Simulation summary

## tantalum nitride in No. 187, freestanding 0.72-nm-thick (0001)-oriented thin film, conduction along [1$\bar{1}$00] at 300 K, ordered array of 6.7 fluorine adatoms per nm² on the upper face of 5 atomic layers ending in tantalum on both sides
RPBE on rescaled r2SCAN geometries results
remark: not checked against measurements; functionals differ widely on its moments
ballistic electrical conductance per unit transverse length: 4.67 G₀/nm
ballistic conductance normalised to cross-sectional area: 0.497 ×10¹⁵ S/m²
per-area ballistic conductance ratio (G/A)/(G/A)_bulk: 12.0
fraction of bulk conductivity at the same constant scattering time: 10.5
ballistic conductance relative to the clean film along the same crystal direction: 0.573

## hafnium nitride in No. 225, freestanding 0.65-nm-thick (111)-oriented thin film, 5 atomic layers thick, Hf-terminated top and bottom, current in the [1$\bar{2}$1] direction at 300 K
RPBE on rescaled r2SCAN geometries results
remark: not checked against measurements; very sensitive to the Fermi level
ballistic conductance per unit width for a Fermi level shift of -0.2 eV: 10.2 G₀/nm
ballistic conductance per unit width for a Fermi level shift of -0.1 eV: 8.42 G₀/nm
ballistic conductance per unit width for a Fermi level shift of +0.1 eV: 4.10 G₀/nm
ballistic conductance per unit width for a Fermi level shift of +0.2 eV: 4.20 G₀/nm

## OsSi in Pm-3m, free-standing 1.1 nm thick (111) film, 13 atomic layers, both faces Si-terminated, 300 K, current along [10-1]
PBEsol + non-self-consistent spin-orbit coupling on rescaled r2SCAN geometries results
remark: not checked against measurements
ballistic conductance per unit width for a Fermi level shift of -0.2 eV: 9.14 G₀/nm
ballistic conductance per unit width for a Fermi level shift of -0.1 eV: 9.23 G₀/nm
ballistic conductance per unit width for a Fermi level shift of +0.1 eV: 6.32 G₀/nm
ballistic conductance per unit width for a Fermi level shift of +0.2 eV: 5.65 G₀/nm

## Al3Zr in I4/mmm, free-standing 0.44 nm thick (101) film, D023 structure, 9 atomic layers, both faces Al-terminated and cut 0.49 Å above the next Al layer, 300 K, current along [1-1-1]
DFT (r2SCAN) results
remark: not checked against measurements; the relaxation wasn't fully converged; magnetic here, unlike the bulk, perhaps spuriously; functionals differ widely on its moments
ballistic electrical conductance per unit transverse length: 2.87 G₀/nm
ballistic conductance normalised to cross-sectional area: 0.507 ×10¹⁵ S/m²
per-area ballistic conductance ratio (G/A)/(G/A)_bulk: 1.62
fraction of bulk conductivity at the same constant scattering time: 1.01
percentage of ballistic conductance carried by majority-spin electrons: 45 %

## Al$_{3}$Os$_{2}$ in No. 139, freestanding 1.1-nm-thick (110)-oriented thin film, 5-atomic-layer film with current flowing along [1$\bar{1}$0] at 300 K
DFT (r2SCAN) results
remark: not checked against measurements
ballistic conductance per unit width for a Fermi level shift of -0.2 eV: 7.87 G₀/nm
ballistic conductance per unit width for a Fermi level shift of -0.1 eV: 8.86 G₀/nm
ballistic conductance per unit width for a Fermi level shift of +0.1 eV: 6.86 G₀/nm
ballistic conductance per unit width for a Fermi level shift of +0.2 eV: 5.96 G₀/nm

## titanium disilicide in No. 70, freestanding 0.87-nm-thick (111)-oriented thin film, a < b < c setting, 14 atomic layers, Si-terminated on both faces with the cut 0.28 Å above the next Si layer, ordered O adlayer of 4.4 atoms/nm² on the top face, 300 K, current along [10$\bar{1}$]
DFT (r2SCAN) results
remark: not checked against measurements; partly reconstructed from the ideal cut
ballistic conductance per unit width for a Fermi level shift of -0.2 eV: 4.00 G₀/nm
ballistic conductance per unit width for a Fermi level shift of -0.1 eV: 3.99 G₀/nm
ballistic conductance per unit width for a Fermi level shift of +0.1 eV: 3.25 G₀/nm
ballistic conductance per unit width for a Fermi level shift of +0.2 eV: 3.22 G₀/nm

## niobium in No. 229, freestanding 1.17-nm-thick (110)-oriented thin film, 5 atomic layers thick, top surface covered by an ordered nitrogen overlayer at 6.4 atoms nm⁻², T = 300 K, current ∥ [001]
DFT (r2SCAN) results
remark: not checked against measurements; magnetic here, unlike the bulk, perhaps spuriously; functionals differ widely on its moments
ballistic conductance per unit width for a Fermi level shift of -0.2 eV: 20.5 G₀/nm
ballistic conductance per unit width for a Fermi level shift of -0.1 eV: 19.3 G₀/nm
ballistic conductance per unit width for a Fermi level shift of +0.1 eV: 17.7 G₀/nm
ballistic conductance per unit width for a Fermi level shift of +0.2 eV: 18.4 G₀/nm

## Co in P63/mmc, free-standing 0.79 nm thick (0001) film, 4 atomic layers, with 9.6 N atoms/nm² adsorbed in an ordered layer on the top face, 300 K, current along [1-100]
RPBE on rescaled PBEsol geometries results
remark: not checked against measurements; a lower magnetic state may have been missed
ballistic conductance per unit width for a Fermi level shift of -0.2 eV: 10.3 G₀/nm
ballistic conductance per unit width for a Fermi level shift of -0.1 eV: 10.1 G₀/nm
ballistic conductance per unit width for a Fermi level shift of +0.1 eV: 10.5 G₀/nm
ballistic conductance per unit width for a Fermi level shift of +0.2 eV: 10.5 G₀/nm

## AlCu$_{3}$ in No. 59, freestanding 0.84-nm-thick (100)-oriented thin film, a shorter than b, 4 atomic layers, 300 K, current along [001]
RPBE on rescaled r2SCAN geometries results
remark: not checked against measurements
ballistic conductance per unit width for a Fermi level shift of -0.2 eV: 9.53 G₀/nm
ballistic conductance per unit width for a Fermi level shift of -0.1 eV: 9.45 G₀/nm
ballistic conductance per unit width for a Fermi level shift of +0.1 eV: 10.2 G₀/nm
ballistic conductance per unit width for a Fermi level shift of +0.2 eV: 9.87 G₀/nm

## dinickel silicide in No. 62, freestanding 0.74-nm-thick (010)-oriented thin film, 4-atomic-layer film with current flowing along [100] at 300 K
RPBE on rescaled r2SCAN geometries results
remark: not checked against measurements
ballistic electrical conductance per unit transverse length: 5.92 G₀/nm
ballistic conductance normalised to cross-sectional area: 0.608 ×10¹⁵ S/m²
per-area ballistic conductance ratio (G/A)/(G/A)_bulk: 0.923
fraction of bulk conductivity at the same constant scattering time: 0.529

## gold in No. 225, freestanding 0.71-nm-thick (111)-oriented thin film, 3 atomic layers thick, top surface covered by an ordered nitrogen overlayer at 6.8 atoms nm⁻², T = 300 K, current ∥ [1$\bar{2}$1]
RPBE on rescaled r2SCAN geometries results
remark: not checked against measurements
ballistic conductance per unit width for a Fermi level shift of -0.2 eV: 5.06 G₀/nm
ballistic conductance per unit width for a Fermi level shift of -0.1 eV: 5.32 G₀/nm
ballistic conductance per unit width for a Fermi level shift of +0.1 eV: 4.65 G₀/nm
ballistic conductance per unit width for a Fermi level shift of +0.2 eV: 3.60 G₀/nm

## tantalum arsenide in No. 109, freestanding 0.59-nm-thick (001)-oriented thin film, asymmetric slab of 4 atomic layers, ordered O adlayer (8.4 atoms/nm²) on the Ta-terminated top surface, 300 K, transport along the lower-conductivity in-plane <100> direction
PBEsol + non-self-consistent spin-orbit coupling on rescaled r2SCAN geometries results
remark: not checked against measurements
ballistic electrical conductance per unit transverse length: 2.95 G₀/nm
ballistic conductance normalised to cross-sectional area: 0.393 ×10¹⁵ S/m²
per-area ballistic conductance ratio (G/A)/(G/A)_bulk: 11.9
fraction of bulk conductivity at the same constant scattering time: 13.4